Relaxed structures from a DFT study of Fe on Ga's site next to interstitial N in GaN (P63mc)

They can include metastable forms and reference structures, such as a clean host or a free molecule. Learned potentials proposed many of the starting structures, and made any amorphous part.

A periodic cell (FeGa77N79, charge -1, net moment 3 μB), relaxed in HSE06:
157
Lattice="11.1438 -2.7574 5.1846 -1.592 -8.2721 10.3692 6.3679 -5.5148 -10.3692" pbc="T T T"
N 7.965 -6.443 -8.415
Ga 6.368 -7.345 -7.789
N 9.542 -7.359 -5.824
N 12.707 -7.358 -5.824
N 6.37 -7.345 -5.838
N 4.765 -4.6 -5.823
Ga 6.38 -9.182 -5.215
Ga 4.784 -6.432 -5.189
Ga 7.956 -6.432 -5.19
Ga 11.13 -6.437 -5.188
N 6.384 -9.175 -3.283
N 9.557 -9.191 -3.233
N 12.737 -9.189 -3.237
N 15.918 -9.197 -3.234
N 4.781 -6.439 -3.228
N 7.961 -6.435 -3.23
N 11.141 -6.432 -3.23
N 3.187 -3.683 -3.228
N 6.363 -3.677 -3.238
Ga 4.779 -10.165 -2.727
Ga 7.951 -10.106 -2.577
Ga 11.149 -10.108 -2.593
Ga 14.331 -10.104 -2.602
Ga 6.372 -7.366 -2.598
Ga 9.553 -7.356 -2.593
Ga 12.738 -7.352 -2.597
Ga 15.934 -7.344 -2.613
Ga 4.779 -4.603 -2.593
Ga 7.952 -4.596 -2.598
N 4.086 -10.342 -0.827
N 5.468 -10.341 -0.829
N 14.345 -10.104 -0.653
N 6.459 -12.947 -0.649
N 8.109 -10.106 -0.632
N 11.202 -10.114 -0.641
N 12.74 -7.35 -0.638
N 3.167 -7.349 -0.635
N 6.392 -7.35 -0.635
N 9.57 -7.344 -0.635
N 4.784 -4.62 -0.637
N 7.963 -4.591 -0.643
N 11.144 -4.591 -0.638
N 3.204 -1.871 -0.639
Fe 4.776 -11.969 -0.121
Ga 7.966 -11.954 -0.01
Ga 11.158 -11.953 0.001
Ga 14.324 -11.942 -0.031
Ga 9.639 -9.184 0.009
Ga 12.768 -9.188 0.002
Ga 4.781 -6.459 0.006
Ga 7.979 -6.418 0
Ga 11.155 -6.425 0.002
Ga 14.331 -6.437 0.001
Ga 3.195 -3.693 -0.002
Ga 6.368 -3.682 0
Ga 1.606 -0.938 -0.002
Ga 6.579 -9.147 0.07
N 14.317 -11.933 1.902
N 9.549 -3.687 1.946
N 9.551 -14.709 1.951
N 4.772 -11.951 1.982
N 7.961 -11.945 1.953
N 11.145 -11.948 1.953
N 3.158 -9.174 1.99
N 6.388 -9.177 1.989
N 9.569 -9.187 1.965
N 12.744 -9.19 1.958
N 1.589 -6.433 1.951
N 4.776 -6.438 1.96
N 7.962 -6.435 1.955
N 11.148 -6.434 1.956
N 3.188 -3.682 1.952
N 6.369 -3.678 1.954
Ga 6.348 -12.86 2.569
Ga 9.546 -12.868 2.584
Ga 12.749 -12.865 2.605
Ga 4.773 -10.134 2.561
Ga 7.977 -10.12 2.605
Ga 11.154 -10.116 2.597
Ga 14.334 -10.124 2.587
Ga 9.556 -7.35 2.596
Ga 12.739 -7.353 2.592
Ga 3.18 -7.342 2.612
Ga 6.371 -7.344 2.611
Ga 1.594 -4.594 2.585
Ga 4.779 -4.596 2.593
Ga 7.963 -4.595 2.597
Ga 11.145 -4.591 2.594
Ga 3.183 -1.839 2.59
Ga 6.369 -1.834 2.595
N 14.238 -15.7 4.533
N 6.353 -12.872 4.544
N 9.497 -12.873 4.54
N 4.768 -10.103 4.539
N 9.547 -7.352 4.549
N 12.733 -7.351 4.546
N 1.599 -4.598 4.533
N 4.772 -4.599 4.545
N 7.944 -4.62 4.546
N 11.144 -4.607 4.545
N 12.591 -12.864 4.551
N 1.588 -10.112 4.555
N 7.955 -10.11 4.556
N 11.129 -10.104 4.553
N 6.36 -7.353 4.558
N 3.18 -7.346 4.558
Ga 12.73 -14.71 5.174
Ga 7.926 -11.953 5.182
Ga 4.764 -11.947 5.164
Ga 11.058 -11.946 5.19
Ga 3.182 -9.19 5.183
Ga 6.354 -9.195 5.177
Ga 9.542 -9.185 5.186
Ga 12.721 -9.178 5.183
Ga 1.587 -6.428 5.192
Ga 4.771 -6.43 5.192
Ga 7.952 -6.44 5.189
Ga 11.141 -6.431 5.183
Ga 3.183 -3.678 5.186
Ga 6.367 -3.675 5.177
Ga 9.542 -3.689 5.181
Ga 14.119 -11.904 5.254
N 12.728 -14.703 7.139
N 7.95 -11.95 7.137
N 11.124 -11.947 7.145
N 3.181 -9.19 7.139
N 6.361 -9.194 7.132
N 9.547 -9.192 7.138
N 1.593 -6.426 7.139
N 4.775 -6.432 7.14
N 7.957 -6.436 7.141
N 11.143 -6.436 7.137
Ga 9.539 -12.869 7.781
Ga 12.715 -12.877 7.791
Ga 1.592 -10.114 7.78
Ga 4.771 -10.113 7.774
Ga 7.951 -10.113 7.767
Ga 11.142 -10.111 7.773
Ga 0.009 -7.359 7.8
Ga 6.363 -7.357 7.771
Ga 9.551 -7.353 7.773
Ga 3.18 -7.35 7.784
N 4.78 -10.119 9.728
N 7.954 -10.116 9.715
N 11.154 -10.115 9.719
N 3.213 -7.361 9.733
N 6.373 -7.361 9.717
N 9.557 -7.359 9.724
Ga 9.552 -9.214 10.342
Ga 7.96 -11.946 10.37
Ga 11.144 -11.947 10.375
Ga 3.187 -9.196 10.365
Ga 6.37 -9.193 10.369
N 11.148 -11.96 12.319
N 9.552 -9.251 12.275
N 6.365 -9.186 12.318
Ga 7.95 -10.114 12.982

A periodic cell (FeGa77N79, net moment 4 μB), relaxed in HSE06:
157
Lattice="11.1438 -2.7574 5.1846 -1.592 -8.2721 10.3692 6.3679 -5.5148 -10.3692" pbc="T T T"
N 7.985 -6.47 -8.427
Ga 6.378 -7.333 -7.781
N 9.556 -7.353 -5.821
N 12.743 -7.351 -5.824
N 6.364 -7.34 -5.825
N 4.73 -4.612 -5.721
Ga 6.377 -9.18 -5.206
Ga 7.963 -6.429 -5.182
Ga 11.145 -6.434 -5.19
Ga 4.77 -6.454 -5.145
N 6.382 -9.183 -3.255
N 9.554 -9.191 -3.232
N 12.734 -9.189 -3.229
N 15.915 -9.171 -3.225
N 4.774 -6.448 -3.201
N 7.954 -6.437 -3.224
N 11.127 -6.434 -3.236
N 3.172 -3.678 -3.199
N 6.358 -3.674 -3.215
Ga 4.781 -10.078 -2.66
Ga 7.962 -10.112 -2.602
Ga 11.142 -10.11 -2.592
Ga 14.323 -10.115 -2.593
Ga 6.372 -7.358 -2.58
Ga 9.542 -7.355 -2.592
Ga 12.701 -7.351 -2.591
Ga 4.773 -4.599 -2.585
Ga 7.954 -4.595 -2.599
Ga 15.761 -7.411 -2.456
N 6.477 -12.928 -0.815
N 4.775 -10.092 -0.706
N 11.138 -4.606 -0.655
N 7.953 -10.118 -0.645
N 11.142 -10.11 -0.637
N 14.324 -10.107 -0.639
N 3.18 -7.359 -0.631
N 6.367 -7.369 -0.626
N 9.545 -7.36 -0.637
N 12.725 -7.351 -0.635
N 4.778 -4.604 -0.632
N 7.956 -4.604 -0.643
N 3.193 -1.849 -0.632
Ga 4.85 -11.99 -0.429
Ga 7.962 -11.962 -0.009
Ga 11.147 -11.947 0.005
Ga 14.323 -11.945 -0.014
Ga 3.191 -9.201 -0.006
Ga 6.359 -9.215 0.004
Ga 9.544 -9.198 0.001
Ga 12.731 -9.19 0.003
Ga 4.777 -6.44 0
Ga 7.956 -6.44 0
Ga 11.131 -6.438 0.001
Ga 14.297 -6.426 0.046
Ga 3.189 -3.68 0.002
Ga 6.369 -3.68 -0.002
Ga 9.549 -3.688 -0.02
Ga 1.603 -0.912 -0.008
N 5.262 -12.224 1.37
N 8.009 -11.951 1.943
N 14.32 -11.941 1.936
N 9.552 -3.692 1.93
N 9.563 -14.711 1.955
N 11.158 -11.949 1.958
N 3.168 -9.165 1.953
N 6.354 -9.199 1.966
N 9.545 -9.191 1.956
N 12.732 -9.19 1.958
N 1.581 -6.418 1.951
N 4.781 -6.436 1.956
N 7.962 -6.435 1.955
N 11.138 -6.436 1.955
N 3.197 -3.685 1.953
N 6.375 -3.679 1.954
N 4.583 -11.836 2.423
Fe 6.361 -12.861 2.594
Ga 9.565 -12.873 2.594
Ga 12.742 -12.869 2.588
Ga 7.957 -10.128 2.593
Ga 11.138 -10.112 2.591
Ga 14.319 -10.111 2.602
Ga 9.551 -7.356 2.593
Ga 12.725 -7.354 2.605
Ga 3.171 -7.324 2.583
Ga 6.377 -7.346 2.595
Ga 1.591 -4.576 2.577
Ga 4.783 -4.597 2.591
Ga 7.964 -4.597 2.593
Ga 11.145 -4.595 2.582
Ga 3.195 -1.843 2.592
Ga 6.371 -1.841 2.589
Ga 4.75 -9.943 2.73
N 14.313 -15.629 4.477
N 12.742 -12.871 4.547
N 1.601 -10.116 4.544
N 11.143 -10.111 4.546
N 3.19 -7.347 4.534
N 6.377 -7.346 4.55
N 9.555 -7.349 4.547
N 1.597 -4.58 4.526
N 4.783 -4.593 4.546
N 7.972 -4.585 4.549
N 11.146 -4.584 4.539
N 6.368 -12.865 4.59
N 9.558 -12.867 4.551
N 4.77 -10.06 4.65
N 7.957 -10.107 4.551
N 12.733 -7.351 4.555
Ga 1.606 -6.416 5.148
Ga 12.746 -14.708 5.177
Ga 4.772 -11.945 5.195
Ga 7.959 -11.95 5.186
Ga 11.147 -11.95 5.182
Ga 3.16 -9.167 5.226
Ga 6.386 -9.173 5.223
Ga 9.552 -9.19 5.181
Ga 12.732 -9.19 5.183
Ga 4.781 -6.43 5.183
Ga 7.968 -6.424 5.183
Ga 11.144 -6.422 5.183
Ga 3.19 -3.672 5.181
Ga 6.373 -3.674 5.184
Ga 9.565 -3.655 5.183
N 12.701 -14.706 7.138
N 7.958 -11.944 7.144
N 11.143 -11.947 7.138
N 9.55 -9.187 7.137
N 1.628 -6.417 7.087
N 4.783 -6.432 7.135
N 7.962 -6.43 7.137
N 11.136 -6.419 7.136
N 3.17 -9.182 7.165
N 6.374 -9.185 7.165
Ga 0.063 -7.387 7.65
Ga 9.545 -12.869 7.765
Ga 12.732 -12.865 7.777
Ga 1.587 -10.113 7.793
Ga 4.771 -10.108 7.779
Ga 7.964 -10.11 7.781
Ga 11.141 -10.106 7.768
Ga 3.192 -7.343 7.783
Ga 6.37 -7.345 7.78
Ga 9.555 -7.348 7.771
N 4.776 -10.115 9.731
N 7.962 -10.113 9.734
N 11.149 -10.11 9.723
N 3.202 -7.352 9.73
N 6.369 -7.349 9.727
N 9.555 -7.348 9.727
Ga 11.14 -11.964 10.334
Ga 3.187 -9.191 10.369
Ga 6.362 -9.188 10.352
Ga 9.554 -9.189 10.351
N 11.146 -11.985 12.273
N 6.36 -9.186 12.302
N 9.562 -9.194 12.313
Ga 7.936 -10.127 12.892

A periodic cell (FeGa77N79, charge +1, net moment 3 μB), relaxed in HSE06:
157
Lattice="11.1438 -2.7574 5.1846 -1.592 -8.2721 10.3692 6.3679 -5.5148 -10.3692" pbc="T T T"
N 8.023 -6.524 -8.42
Ga 6.374 -7.344 -7.77
N 9.554 -7.361 -5.825
N 12.728 -7.357 -5.827
N 6.366 -7.345 -5.822
N 4.75 -4.599 -5.804
Ga 6.371 -9.19 -5.188
Ga 7.96 -6.458 -5.166
Ga 4.771 -6.45 -5.166
Ga 11.141 -6.438 -5.185
N 6.367 -3.678 -3.26
N 6.378 -9.187 -3.236
N 9.55 -9.194 -3.227
N 12.728 -9.191 -3.229
N 15.914 -9.177 -3.228
N 4.774 -6.435 -3.225
N 7.947 -6.433 -3.227
N 11.097 -6.427 -3.235
N 3.181 -3.677 -3.222
Ga 4.785 -10.094 -2.613
Ga 7.961 -10.113 -2.592
Ga 11.138 -10.117 -2.591
Ga 14.309 -10.131 -2.593
Ga 6.362 -7.355 -2.585
Ga 9.529 -7.358 -2.586
Ga 12.651 -7.356 -2.587
Ga 4.778 -4.595 -2.598
Ga 7.953 -4.594 -2.596
Ga 15.64 -7.431 -2.508
N 6.421 -12.897 -0.693
N 4.776 -10.074 -0.657
N 7.96 -10.117 -0.632
N 11.144 -10.111 -0.638
N 14.326 -10.107 -0.641
N 6.371 -7.353 -0.633
N 9.547 -7.358 -0.635
N 12.723 -7.352 -0.635
N 3.176 -7.339 -0.64
N 4.786 -4.6 -0.647
N 7.961 -4.597 -0.645
N 11.14 -4.599 -0.641
N 3.2 -1.851 -0.64
Fe 4.793 -11.957 -0.151
Ga 7.987 -11.959 -0.014
Ga 11.16 -11.949 -0.005
Ga 14.33 -11.949 -0.004
Ga 6.372 -9.191 -0.007
Ga 9.553 -9.194 0.003
Ga 12.731 -9.191 0.002
Ga 4.776 -6.435 -0.005
Ga 7.961 -6.432 -0.002
Ga 11.132 -6.433 0.007
Ga 14.297 -6.42 0.025
Ga 3.193 -3.69 -0.009
Ga 6.372 -3.681 -0.003
Ga 9.55 -3.679 -0.006
Ga 1.611 -0.936 -0.014
N 5.306 -12.257 1.608
N 8.072 -11.961 1.949
N 11.193 -11.942 1.949
N 14.339 -11.94 1.948
N 3.113 -9.105 1.95
N 1.559 -6.402 1.949
N 3.204 -3.72 1.944
N 9.555 -3.684 1.947
N 9.573 -14.719 1.953
N 4.279 -11.663 1.97
N 6.361 -9.202 1.958
N 9.547 -9.195 1.957
N 12.735 -9.186 1.953
N 4.78 -6.444 1.952
N 7.967 -6.435 1.952
N 11.141 -6.434 1.958
N 6.378 -3.685 1.951
Ga 9.65 -12.882 2.595
Ga 12.766 -12.87 2.592
Ga 7.968 -10.123 2.601
Ga 11.149 -10.107 2.591
Ga 14.323 -10.104 2.594
Ga 9.555 -7.356 2.594
Ga 12.731 -7.351 2.596
Ga 3.145 -7.281 2.593
Ga 6.385 -7.336 2.591
Ga 1.581 -4.576 2.589
Ga 4.796 -4.612 2.593
Ga 7.968 -4.598 2.593
Ga 11.145 -4.596 2.591
Ga 3.243 -1.914 2.593
Ga 6.386 -1.851 2.589
Ga 6.713 -13.066 2.675
Ga 4.708 -9.83 2.675
N 14.298 -15.64 4.526
N 6.384 -12.877 4.542
N 9.56 -12.871 4.547
N 12.739 -12.866 4.55
N 1.588 -10.108 4.546
N 7.958 -10.113 4.549
N 11.141 -10.109 4.545
N 6.369 -7.356 4.543
N 9.553 -7.352 4.546
N 3.182 -7.343 4.545
N 12.733 -7.346 4.546
N 1.593 -4.587 4.541
N 4.78 -4.599 4.546
N 7.96 -4.6 4.548
N 4.767 -10.087 4.565
N 11.147 -4.589 4.551
Ga 12.72 -14.704 5.176
Ga 4.771 -11.947 5.158
Ga 7.981 -11.939 5.204
Ga 11.147 -11.943 5.188
Ga 14.32 -11.932 5.176
Ga 3.157 -9.173 5.207
Ga 6.382 -9.183 5.202
Ga 9.554 -9.187 5.185
Ga 12.727 -9.181 5.18
Ga 1.59 -6.423 5.179
Ga 4.778 -6.434 5.186
Ga 7.962 -6.436 5.182
Ga 11.142 -6.429 5.184
Ga 3.188 -3.685 5.19
Ga 6.368 -3.678 5.184
Ga 9.55 -3.677 5.176
N 12.622 -14.687 7.134
N 7.951 -11.943 7.142
N 11.119 -11.935 7.139
N 3.181 -9.191 7.145
N 6.366 -9.192 7.143
N 9.541 -9.184 7.137
N 1.604 -6.43 7.128
N 4.779 -6.437 7.137
N 7.957 -6.437 7.135
N 11.133 -6.415 7.138
Ga 0.019 -7.363 7.734
Ga 9.537 -12.865 7.779
Ga 12.698 -12.846 7.781
Ga 1.593 -10.112 7.781
Ga 4.775 -10.115 7.771
Ga 7.958 -10.106 7.783
Ga 11.128 -10.098 7.778
Ga 3.191 -7.352 7.777
Ga 6.367 -7.355 7.777
Ga 9.551 -7.349 7.777
N 4.784 -10.118 9.723
N 7.963 -10.111 9.733
N 11.143 -10.107 9.733
N 3.207 -7.36 9.727
N 6.378 -7.355 9.726
N 9.556 -7.349 9.73
Ga 11.134 -11.948 10.362
Ga 3.197 -9.199 10.363
Ga 6.37 -9.192 10.362
Ga 9.551 -9.187 10.367
N 11.146 -11.961 12.312
N 6.373 -9.19 12.316
N 9.556 -9.19 12.328
Ga 7.955 -10.12 12.939

A periodic cell (FeGa77N79, charge +2, net moment 4 μB), relaxed in HSE06:
157
Lattice="11.1438 -2.7574 5.1846 -1.592 -8.2721 10.3692 6.3679 -5.5148 -10.3692" pbc="T T T"
N 7.951 -6.432 -8.41
Ga 6.398 -7.378 -7.731
N 6.37 -7.355 -5.801
N 9.531 -7.362 -5.831
N 12.715 -7.36 -5.839
N 4.768 -4.604 -5.831
Ga 6.379 -9.19 -5.176
Ga 4.772 -6.439 -5.174
Ga 7.952 -6.433 -5.172
Ga 11.074 -6.434 -5.187
N 6.374 -9.187 -3.228
N 9.552 -9.188 -3.232
N 12.737 -9.195 -3.221
N 15.911 -9.244 -3.164
N 4.776 -6.436 -3.226
N 7.964 -6.434 -3.227
N 11.149 -6.44 -3.238
N 3.185 -3.676 -3.23
N 6.362 -3.683 -3.24
Ga 4.785 -10.083 -2.593
Ga 7.964 -10.107 -2.59
Ga 11.132 -10.113 -2.589
Ga 9.547 -7.355 -2.587
Ga 12.714 -7.374 -2.558
Ga 15.926 -7.37 -2.583
Ga 6.371 -7.347 -2.59
Ga 4.774 -4.599 -2.591
Ga 7.951 -4.598 -2.603
Ga 14.294 -10.136 -2.539
N 6.408 -12.874 -0.652
N 7.971 -10.104 -0.637
N 11.144 -10.102 -0.638
N 14.32 -10.116 -0.61
N 4.815 -10.035 -0.638
N 3.19 -7.352 -0.639
N 12.739 -7.356 -0.626
N 6.38 -7.331 -0.638
N 9.556 -7.347 -0.636
N 4.78 -4.596 -0.639
N 7.953 -4.595 -0.648
N 11.157 -4.606 -0.647
N 3.179 -1.843 -0.638
Ga 9.555 -3.722 -0.059
Ga 14.328 -11.953 0.006
Ga 7.997 -11.936 0.001
Ga 11.142 -11.934 -0.004
Ga 3.201 -9.168 0.013
Ga 9.558 -9.183 0.002
Ga 12.73 -9.195 0.016
Ga 6.408 -9.149 0.011
Ga 4.782 -6.429 -0.001
Ga 7.967 -6.428 0
Ga 11.146 -6.441 0.006
Ga 14.329 -6.436 0.008
Ga 3.195 -3.681 0
Ga 6.364 -3.678 -0.009
Ga 1.604 -0.927 0.013
Fe 4.938 -11.836 0.06
N 1.596 -6.437 1.95
N 9.551 -3.686 1.938
N 9.54 -14.702 1.95
N 14.325 -11.955 1.96
N 4.777 -11.934 1.99
N 7.957 -11.945 1.955
N 11.135 -11.939 1.954
N 3.186 -9.19 1.958
N 6.374 -9.185 1.961
N 9.548 -9.186 1.956
N 12.735 -9.193 1.961
N 4.779 -6.431 1.954
N 7.963 -6.428 1.958
N 11.143 -6.435 1.957
N 3.185 -3.678 1.953
N 6.37 -3.672 1.954
Ga 6.382 -12.872 2.61
Ga 9.547 -12.863 2.588
Ga 12.724 -12.848 2.567
Ga 4.782 -10.084 2.616
Ga 7.962 -10.107 2.598
Ga 11.138 -10.098 2.589
Ga 14.329 -10.107 2.593
Ga 9.551 -7.354 2.592
Ga 12.742 -7.356 2.587
Ga 3.189 -7.345 2.593
Ga 6.367 -7.349 2.59
Ga 1.601 -4.604 2.596
Ga 4.774 -4.596 2.591
Ga 7.95 -4.598 2.58
Ga 11.152 -4.606 2.586
Ga 3.178 -1.844 2.585
Ga 6.347 -1.839 2.56
N 14.411 -15.112 4.217
N 9.55 -12.868 4.549
N 12.721 -12.822 4.537
N 11.138 -10.083 4.544
N 3.185 -7.354 4.543
N 6.347 -7.372 4.544
N 12.764 -7.375 4.538
N 11.176 -4.658 4.546
N 1.593 -4.598 4.546
N 4.781 -4.591 4.546
N 7.937 -4.625 4.543
N 6.369 -12.87 4.555
N 1.592 -10.112 4.555
N 4.769 -10.113 4.559
N 7.957 -10.112 4.553
N 9.55 -7.352 4.552
N 14.745 -15.982 4.914
Ga 4.769 -11.954 5.18
Ga 7.951 -11.944 5.193
Ga 11.102 -11.885 5.184
Ga 3.182 -9.186 5.191
Ga 6.36 -9.205 5.194
Ga 9.539 -9.189 5.192
Ga 12.751 -9.199 5.184
Ga 7.924 -6.495 5.183
Ga 11.186 -6.51 5.186
Ga 1.603 -6.433 5.182
Ga 4.767 -6.433 5.182
Ga 3.181 -3.683 5.187
Ga 6.357 -3.689 5.206
Ga 12.372 -14.489 5.312
Ga 9.553 -4.107 5.347
N 12.729 -14.707 7.145
N 11.149 -11.954 7.132
N 3.174 -9.188 7.138
N 1.594 -6.429 7.135
N 4.771 -6.43 7.132
N 7.956 -6.437 7.132
N 11.151 -6.441 7.136
N 7.962 -11.948 7.151
N 6.365 -9.196 7.152
N 9.55 -9.194 7.151
Ga 9.556 -12.873 7.769
Ga 12.746 -12.841 7.807
Ga 1.591 -10.113 7.778
Ga 4.758 -10.12 7.757
Ga 7.958 -10.111 7.781
Ga 11.154 -10.11 7.768
Ga 0.019 -7.356 7.761
Ga 3.184 -7.352 7.774
Ga 6.357 -7.348 7.762
Ga 9.553 -7.348 7.768
N 4.75 -10.119 9.709
N 11.161 -10.118 9.719
N 3.197 -7.352 9.728
N 6.365 -7.328 9.712
N 9.558 -7.332 9.719
N 7.958 -10.104 9.776
Ga 6.307 -9.159 10.279
Ga 9.601 -9.161 10.299
Ga 11.145 -11.951 10.37
Ga 3.171 -9.189 10.361
N 11.136 -11.949 12.325
N 6.309 -9.158 12.252
N 9.579 -9.167 12.284
Ga 7.933 -10.079 12.437

A periodic cell (FeGa77N79, charge +1, net moment 3 μB), relaxed in HSE06:
157
Lattice="11.1438 -2.7574 5.1846 -1.592 -8.2721 10.3692 6.3679 -5.5148 -10.3692" pbc="T T T"
N 7.952 -6.437 -8.414
Ga 6.401 -7.386 -7.731
N 6.375 -7.359 -5.798
N 9.538 -7.356 -5.829
N 12.709 -7.347 -5.838
N 4.769 -4.605 -5.842
Ga 6.377 -9.196 -5.175
Ga 4.774 -6.438 -5.183
Ga 7.958 -6.432 -5.173
Ga 11.1 -6.427 -5.188
N 15.918 -9.264 -3.152
N 6.374 -9.186 -3.227
N 9.553 -9.186 -3.234
N 12.74 -9.192 -3.225
N 4.777 -6.434 -3.231
N 7.964 -6.43 -3.226
N 11.146 -6.434 -3.236
N 3.186 -3.676 -3.236
N 6.364 -3.681 -3.243
Ga 4.782 -10.09 -2.592
Ga 7.964 -10.107 -2.592
Ga 11.137 -10.108 -2.595
Ga 9.551 -7.351 -2.589
Ga 12.728 -7.359 -2.583
Ga 15.927 -7.376 -2.61
Ga 6.372 -7.347 -2.591
Ga 4.777 -4.597 -2.595
Ga 7.955 -4.593 -2.597
Ga 14.297 -10.138 -2.546
N 6.413 -12.875 -0.649
N 4.8 -10.061 -0.643
N 7.969 -10.103 -0.64
N 11.143 -10.1 -0.644
N 14.318 -10.116 -0.613
N 3.196 -7.351 -0.644
N 12.738 -7.351 -0.639
N 6.381 -7.337 -0.638
N 9.556 -7.345 -0.638
N 4.787 -4.594 -0.641
N 7.962 -4.588 -0.64
N 11.147 -4.595 -0.641
N 3.188 -1.845 -0.642
Ga 14.327 -11.954 0.004
Fe 4.857 -11.902 0.017
Ga 7.986 -11.938 -0.001
Ga 11.142 -11.934 -0.01
Ga 3.191 -9.177 -0.005
Ga 6.39 -9.167 0.002
Ga 9.554 -9.182 -0.002
Ga 12.729 -9.189 0.007
Ga 4.783 -6.43 -0.004
Ga 7.967 -6.425 -0.001
Ga 11.146 -6.434 -0.001
Ga 14.331 -6.436 -0.003
Ga 3.198 -3.682 -0.002
Ga 6.37 -3.673 -0.006
Ga 9.555 -3.687 -0.025
Ga 1.602 -0.933 0.004
N 9.538 -14.698 1.946
N 11.127 -11.928 1.943
N 3.185 -9.192 1.948
N 1.597 -6.442 1.949
N 14.325 -11.951 1.955
N 4.782 -11.938 1.973
N 7.957 -11.943 1.952
N 6.371 -9.183 1.955
N 9.545 -9.182 1.951
N 12.733 -9.191 1.955
N 4.779 -6.429 1.952
N 7.964 -6.42 1.957
N 11.144 -6.433 1.952
N 3.188 -3.678 1.953
N 6.374 -3.668 1.955
N 9.556 -3.657 1.96
Ga 6.377 -12.872 2.597
Ga 9.546 -12.859 2.587
Ga 12.715 -12.832 2.572
Ga 4.779 -10.095 2.597
Ga 7.958 -10.105 2.592
Ga 11.134 -10.094 2.588
Ga 14.329 -10.106 2.588
Ga 3.19 -7.352 2.588
Ga 12.742 -7.355 2.585
Ga 6.369 -7.347 2.586
Ga 9.552 -7.349 2.591
Ga 1.605 -4.609 2.596
Ga 4.78 -4.593 2.59
Ga 7.961 -4.586 2.589
Ga 11.151 -4.602 2.595
Ga 3.181 -1.84 2.586
Ga 6.348 -1.83 2.568
N 14.171 -15.163 4.282
N 6.365 -12.871 4.547
N 9.541 -12.861 4.544
N 12.691 -12.775 4.53
N 1.59 -10.112 4.544
N 4.768 -10.113 4.547
N 7.952 -10.11 4.547
N 11.13 -10.076 4.542
N 3.186 -7.353 4.54
N 6.351 -7.366 4.54
N 9.548 -7.354 4.55
N 12.773 -7.388 4.536
N 11.202 -4.705 4.549
N 1.598 -4.598 4.547
N 4.787 -4.588 4.545
N 7.954 -4.619 4.552
N 14.799 -16.04 4.902
Ga 12.513 -14.531 5.225
Ga 4.767 -11.955 5.172
Ga 7.947 -11.945 5.186
Ga 11.1 -11.889 5.184
Ga 3.181 -9.188 5.182
Ga 6.356 -9.202 5.184
Ga 9.535 -9.188 5.188
Ga 12.751 -9.209 5.181
Ga 7.931 -6.482 5.183
Ga 11.192 -6.526 5.188
Ga 1.6 -6.434 5.181
Ga 4.77 -6.43 5.179
Ga 3.186 -3.677 5.184
Ga 6.37 -3.672 5.198
Ga 9.591 -4.077 5.339
N 12.737 -14.707 7.119
N 7.958 -11.947 7.141
N 11.142 -11.95 7.135
N 3.176 -9.188 7.132
N 6.362 -9.195 7.14
N 9.549 -9.194 7.143
N 11.155 -6.453 7.141
N 1.594 -6.43 7.133
N 4.772 -6.428 7.13
N 7.956 -6.442 7.133
Ga 9.551 -12.867 7.773
Ga 12.74 -12.854 7.784
Ga 1.592 -10.112 7.774
Ga 4.762 -10.117 7.757
Ga 7.956 -10.11 7.775
Ga 11.149 -10.11 7.771
Ga 0.013 -7.354 7.765
Ga 3.184 -7.351 7.771
Ga 6.357 -7.352 7.763
Ga 9.553 -7.354 7.772
N 4.759 -10.114 9.709
N 7.958 -10.1 9.746
N 11.155 -10.114 9.722
N 3.195 -7.35 9.723
N 6.365 -7.332 9.711
N 9.556 -7.338 9.722
Ga 6.329 -9.166 10.301
Ga 9.579 -9.173 10.324
Ga 11.144 -11.949 10.367
Ga 3.177 -9.187 10.358
N 11.139 -11.949 12.324
N 9.578 -9.168 12.287
N 6.308 -9.146 12.254
Ga 7.93 -10.044 12.652
